Calculated properties

HSE06 gives the point defect Nb_Mo (site 2 of 4) in AgMo9Pt2 (P2/m) (on 1 of 18 sublattice sites) an energy of substitution of -0.41 eV.